First-principles data

second intermediate in the aqueous cleavage of the Si-Si bond of Si(SiH3)2(OH)-SiH3 (a cluster model of silicon) by NH2O⁻, 3 further explicit waters, etchant at 1 mol/L, associative path; at this point: with the bond broken and a new group on the center by ωB97M-V/SMD//B3LYP-D4 => IAO-derived charge of the silicon center 1.01 e, q<sub>IAO</sub>(leaving Si) -0.23 e
β-Ga<sub>2</sub>O<sub>3</sub>, nitrogen at the oxygen position paired with a missing oxygen atom (N<sub>O</sub>–v<sub>O</sub>), charge +1, on the Ga site with 4 O at 1.84 to 1.87 Å, the O site with 4 Ga at 1.87 to 2.08 Å and the O site with 4 Ga at 1.87 to 2.08 Å, atom: O with 4 Ga at 1.89 to 2.06 Å, 2.1 Å from the defect by r2SCAN ΔSCF (remark: such values missed their lab check) => O 1s BE shift referenced to the same crystallographic site in the pristine host 0.90 eV, O 1s core-level shift with respect to the site-averaged pristine bulk value 0.68 eV, initial-state term of ΔE<sub>B</sub>(O 1s) (defective minus perfect crystal, same site) 1.07 eV, final-state relaxation contribution to the O 1s BE shift from the perfect-lattice value at the same site -0.17 eV
H-passivated Si(001)-(2×1) with rebonded SB step edges, reaction AsH3(g) + H* → AsH2* + H2(g) (exchange with a surface group; the two bonds swap partners) at a surface Si atom that is rebonded to a step, lateral cell area of 4.73 nm² by transition-state theory on ωB97M-V//r2SCAN+rVV10 (remark: not checked against measurements; a lower path may exist) => lg(r/s⁻¹) per free surface site, gas → TS, 1 Torr, 400 °C -13.7, lg(r/s⁻¹) per free surface site, gas → TS, 1 Torr, 600 °C -9.8, lg(r/s⁻¹) per free surface site, gas → TS, 1 Torr, 800 °C -7.3, lg(r/s⁻¹) per free surface site, gas → TS, 1 Torr, 1000 °C -5.6, lg(k/s⁻¹), adsorbed state → TS, at 400 °C -6.7, lg(k/s⁻¹), adsorbed state → TS, at 600 °C -2.5
adsorption system of O<sub>2</sub> on hydroxylated Al<sub>2</sub>O<sub>3</sub>(0001) (α phase), 15.3 bridging OH nm^-2, 0.73 intact molecules per nm² by HSE06-D3//r2SCAN+rVV10 (remark: not checked against measurements) => ΔE<sub>ads</sub> (negative means binding) -0.12 eV
Σ17(334)[1-10] symmetric tilt grain boundary of fcc copper by PBEsol (remark: not checked against measurements; a lower structure may exist; may depend on the cell's size) => work of separation 2.98 J/m²
the reaction SiH2Cl* → SiHCl* + H* on Mo(111) by r2SCAN+rVV10//rev-vdW-DF2 (remark: the same calculation in rev-vdW-DF2 missed its lab check; only an estimate, as no saddle converged; a reactant or product has no intact minimum; further bonds break past the saddle) => activation energy from the adsorbed reactant 0.25 eV
isolated system of one neutral indium atom and one neutral platinum atom, different orbitals for different spins, lowest state found by scalar-relativistic LDA (remark: unlike r2SCAN's) => number of excess majority-spin electrons at a distance of 0.5 Å 3
an adlayer of BH on Ni(111), 0.85 nm² cell by optB88-vdW//rev-vdW-DF2 (remark: not checked against measurements) => ΔE<sub>f</sub> per adsorbate at 18.9 nm^-2 vs. BH<sub>3</sub>(g) and H<sub>2</sub>(g), mean -1.22 eV, ΔE<sub>f</sub> per adsorbate at 21.2 nm^-2 vs. BH<sub>3</sub>(g) and H<sub>2</sub>(g), mean -1.10 eV
amorphous In-Ga oxide (In:Ga = 2:1), O atom (bonded to 3 In and 1 Ga; 2.67 Å from the defect) at interstitial H (charge +1; as a hydroxyl; nearest metals In at 2.5 Å, In at 2.6 Å, Ga at 2.6 Å, In at 2.6 Å and In at 2.7 Å) by LAK on r2SCAN geometries (remark: such values missed their lab check; a learned potential made the glass) => ¹⁷O quadrupolar coupling constant C_Q 3.47 MHz
clean (110) surface of tungsten, reaction HfCp(NMe2)3 → Hf(C5H5)(NMe2)2* + NMe2* (HfCp(NMe2)3 = (cyclopentadienyl)tris(dimethylamido)hafnium) at a full inhibitor layer of butanethiol (bound by BuSH → C4H9* + S* + ½ H2; 2.7 per nm²), slab cell with a surface area of 1.48 nm² by optB88-vdW//r2SCAN+rVV10 (remark: not checked against measurements; an unconfirmed saddle; the inhibitors move aside, over an unknown barrier) => TS energy relative to separated reactants 0.87 eV, surface reaction barrier starting from the adsorbed state 2.01 eV, change in transition-state energy due to the inhibitor (inhibited − uninhibited, most favorable site on each) 3.11 eV
cyclo[C(CH<sub>2</sub>CH<sub>3</sub>)(SiCl)CHCHCHCH](ad) → C2H5C5H4(ad) + SiCl(ad) step on the mixed Ru/Si termination of CsCl-type RuSi(110) by rev-vdW-DF2 => C-Si separation at the saddle point for the dissociating bond 2.57 angstrom, imaginary frequency of the transition state (magnitude, rigid slab) 154 cm⁻¹, total net Bader charge of the adsorbed species in the TS geometry 0.07 e, ΔE<sub>ZPE</sub>‡ for the forward reaction -0.05 eV
the gas-phase dissociative electron attachment e⁻ + InMe2(O2CH) → InMe2 + O2CH⁻ by B2GP-PLYP-D3(BJ)//ωB97X-D3(BJ) (remark: not checked against measurements) => thermodynamic threshold energy at 0 K 1.21 eV
NiSi in Pnma, P on Ni's site by r2SCAN + defect scattering theory (remark: not checked against measurements) => Tr(Δρ<sub>0</sub>)/(3c) (c → 0) 31.6 μΩ cm per at.%, Δρ<sub>0</sub>,a/c in the dilute limit 24.6 μΩ cm per at.%, Δρ<sub>0</sub>,b/c in the dilute limit 29.2 μΩ cm per at.%, residual resistivity increase per at.% of defects along [001], dilute limit 41.0 μΩ cm per at.%
intermediate formed when NiCl<sub>2</sub> undergoes gas-phase ligand exchange with AlH<sub>3</sub> to yield NiHCl and AlH<sub>2</sub>Cl, triplet state, old and new bonds both present by ωB97X-D3(BJ) => Al–Cl distance (bond formed in the reaction) 2.18 angstrom, Mayer bond order for the aluminum–chlorine bond established in the course of the reaction 0.88
gas-phase dissociative ionization e⁻ + Ir(Me-amd)(cod) → Ir(Me-amd) + cod⁺ + 2 e⁻, Me-amd: N,N'-dimethylacetamidinato, cod: 1,5-cyclooctadiene by B2GP-PLYP-D3(BJ)//ωB97X-D3(BJ) (remark: not checked against measurements) => thermodynamic threshold energy at 0 K 13.84 eV
[NiF<sub>3</sub>(H<sub>2</sub>O)<sub>3</sub>]⁻ in aqueous solution, geometry: octahedral, multiplicity: 3 by ωB97M-V/SMD//B3LYP-D4 with no outer waters => IAO charge on Ni 1.42 e, average intrinsic atomic orbital (IAO) charge per F ligand -0.85 e, average intrinsic atomic orbital (IAO) charge per coordinated water molecule 0.04 e, IAO partial charge of the most positively charged hydrogen atom 0.424 e, integrated spin density on Ni 1.79
CH<sub>2</sub>NCH on the Si-terminated (10-12) surface of TaSi<sub>2</sub> by rev-vdW-DF2 (remark: the surface itself rearranges) => net charge of the adsorbed species by Bader analysis -1.95 e, change in work function due to adsorption of one adsorbate per 1.53 nm² -0.32 eV, top harmonic vibrational frequency of the adsorbed species 3017 cm⁻¹
regular-density glassy SiO<sub>2</sub> (structure created by bond switching), reaction Si-O + HF → Si-F + H-O of one molecule with one Si-O bond, bond with min. E<sub>TS</sub> among those tested by rev-vdW-DF2 on r2SCAN+rVV10 geometries (remark: barely checked against measurements; the glass is a bond-switching model; probably about 0.2 eV too low, to judge by coupled cluster on molecules; the attacked bond doesn't fully break) => activation energy E<sub>a</sub> from the lowest-energy pre-reaction state at the bond 0.57 eV
a-Si<sub>3</sub>N<sub>4</sub> with 4.3 NH<sub>2</sub>/nm² and 4.3 NH/nm², reaction MoOF4 → MoOF3* + F*, slab cell with a surface area of 1.16 nm² by HSE06-D3(BJ)//r2SCAN+rVV10 (remark: r2SCAN+rVV10 missed its lab check on barriers; its edge-sharing tetrahedra may be unusually reactive; one patch of a glass that a learned potential made; the slab has a lower form) => TS energy relative to separated reactants -0.41 eV
Rh(CH<sub>2</sub>CHCH<sub>2</sub>)(CO)<sub>2</sub>* → Rh(CO)<sub>2</sub>* + CH<sub>2</sub>CHCH<sub>2</sub>* on Si-terminated RhSi(011) (MnP-type, b < a < c) by harmonic transition-state theory on optB88-vdW//rev-vdW-DF2 (remark: the same calculation in rev-vdW-DF2 missed its lab check on barriers) => log10 of the forward rate coefficient in s⁻¹ at 200 °C 13.0, log10 of the forward rate coefficient in s⁻¹ at 300 °C 13.1, log10 of the forward rate coefficient in s⁻¹ at 400 °C 13.1, log10 of the backward rate constant in site⁻¹ s⁻¹ at 300 °C and unit coverages 6.6, log10 of the probability of reaction per surface impingement from the gas at 300 °C 0.0
silyl-transfer reaction TaI<sub>5</sub> + SiH<sub>2</sub>Cl<sub>2</sub> → Ta(SiHCl<sub>2</sub>)I<sub>4</sub> + HI in the gas phase by ωB97X-D3(BJ) => R_Ta–I (reacting bond in reactant 1) 2.61 angstrom, BO_Mayer(Ta–I) of the reacting bond in reactant 1 1.26, Hirshfeld charge q_Ta in reactant 1 0.34 e, length of the reacting H–Si bond in the second reactant 1.47 angstrom, BO_Mayer(H–Si) of the reacting bond in reactant 2 0.94
amorphous phase of In-Ga-Zn-O with 2:2:1 cation stoichiometry, O atom (bonded to 1 In and 2 Ga; 3.73 Å from the defect) at interstitial H (charge -1; as a hydroxyl; nearest metals Zn at 2.4 Å, Ga at 2.5 Å, In at 2.5 Å, In at 3.0 Å and Ga at 3.2 Å) by HSE06 on r2SCAN geometries (remark: such values missed their lab check; a learned potential made the glass; it may ionize in a larger cell; metals trap two of the electrons, and in HSE06 such forms are almost never as stable as charge +1; the sign means little, as η is near 1) => ¹⁷O quadrupolar coupling constant C_Q 4.10 MHz
bare TiN(100), reaction MoCl5 → MoCl4* + Cl* at a full inhibitor layer of methanethiol (bound by MeSH → CH3S* + ½ H2; 6.2 per nm²), less one molecule per cell,, 1.78 nm² cell, gas at 10 Pa by transition-state theory on rev-vdW-DF2//r2SCAN+rVV10 (remark: not checked against measurements; from a constrained structure, not a true saddle; its electronic state is in doubt; other bonds change too; the adsorbed precursor is ionized, so this holds only at about one per cell; the product can fall back, so it assumes a further step that takes 1 s; the rate leaves out the wait in a deeper state, so may be far too fast; the top may be a constrained point on the way into the layer; with estimated vibrations) => log10(r<sub>net</sub> / s⁻¹) per site at 250 °C, competing reactions neglected 1.3, log10(r<sub>net</sub> / s⁻¹) per site at 400 °C, competing reactions neglected -2.3, log10(r<sub>net</sub> / s⁻¹) per site at 550 °C, competing reactions neglected -4.6
gas-phase reaction LaCl3 + NH3 → LaCl2(NH2) + HCl by ωB97M(2)//PBE0-D3(BJ) (remark: not checked against measurements) => reaction enthalpy ΔH<sub>r</sub> at T = 298 K 117.9 kJ/mol
isolated system of one neutral calcium atom and one neutral krypton atom, different orbitals for different spins, lowest state found by scalar-relativistic CCSD(T) (remark: less sure, as one determinant describes the pair poorly; unlike r2SCAN's) => number of excess majority-spin electrons at a distance of 1.1 Å 2
SiH3N(CH3)2 adsorbed on Si-terminated CoSi2(111) precovered with 3.6 N(CH3)2 per nm², 1.12 nm² cell by rev-vdW-DF2 (remark: this method missed its lab check on clean surfaces) => binding energy to the surface (negative if bound) -0.45 eV
Heusler Au<sub>2</sub>ScAl, single-crystalline, specularity parameter p = 0, average over crystal orientations by RPBE + a Boltzmann size-effect model (remark: not checked against measurements; its bulk resistivity comes from a calculation that missed its lab check; the phonons aren't converged; the lattice has imaginary phonons at 295 K in one or more functionals) => line resistivity at 295 K (5 nm CD, aspect ratio 1) 54.8 micro-ohm cm, line resistivity at 295 K (10 nm CD, aspect ratio 1) 43.6 micro-ohm cm, line resistivity at 295 K (20 nm CD, aspect ratio 1) 38.2 micro-ohm cm, line resistivity at 295 K (50 nm CD, aspect ratio 1) 35.3 micro-ohm cm
cubic PtAl in P2<sub>1</sub>3, off-center N_Pt by r2SCAN + defect scattering theory (remark: not checked against measurements; only the initial slope, as a whole at.% may add far less; a host atom left its site as it relaxed) => dilute-limit defect resistivity per at.% 188 μΩ cm per at.%
amorphous phase of In-Ga-Zn-O with 1:4:1 cation stoichiometry, Ga atom (neighbours O at 1.89, 1.89, 1.92, 2.01 and 2.02 Å; H at 2.14 Å; nearest metal Ga at 2.91 Å; 2.14 Å from the defect) at interstitial H (charge 0; as H on metal; nearest metals Zn at 2.0 Å, Ga at 2.1 Å, Ga at 2.6 Å, Ga at 2.9 Å and Ga at 3.2 Å) by r2SCAN (remark: a learned potential made the glass; this method's Ga and In couplings were 30 to 70% too small in two measured radicals; the isotropic part lacks core polarization; this form is never the stable one in HSE06) => A<sub>iso</sub>(⁶⁹Ga) -97.0 MHz, smallest-magnitude principal component of the ⁶⁹Ga HFC tensor -90.0 MHz, ⁶⁹Ga hyperfine tensor eigenvalue of second-largest magnitude -99.0 MHz, principal ⁶⁹Ga HFCC (largest in magnitude) -100 MHz
aqueous conversion of [Pb(NH3)2(H2O)2]²⁺ (distorted seesaw, singlet) to [Pb(NH3)2(H2O)]²⁺ (trigonal pyramidal, singlet), balanced with H2O(l) by LC-ωPBE-D3(BJ)/SMD//B3LYP-D4 with no outer waters (remark: not checked against measurements) => standard free energy change ΔG° at 25 °C 0.2 kJ/mol
amorphous oxide of In and Zn in the atomic ratio 1:3, O atom (of a hydroxyl; neighbours Zn at 1.98 Å (which has 4 O), In at 2.28 Å (5 O); H at 0.987 Å; 0.99 Å from the defect) at interstitial H (charge +1; as a hydroxyl; nearest metals Zn at 2.3 Å, In at 2.7 Å, Zn at 2.7 Å, Zn at 2.8 Å and In at 2.8 Å) by HSE06 ΔSCF on r2SCAN geometries (remark: a learned potential made the glass; without the cell's charged background, about 0.2 eV higher per unit of positive charge) => ΔE<sub>B</sub>(O 1s) with respect to the pristine-film O average 1.19 eV
gas-phase reaction Ge(NMe2) → Ge + NMe2 by a collision-limit estimate on r2SCAN-D4//PBE0-D3(BJ) (remark: not checked against measurements) => log10(k∞,max/s⁻¹) at 200 °C -16.5, log10(k∞,max/s⁻¹) at 300 °C -10.7, log10(k∞,max/s⁻¹) at 400 °C -6.6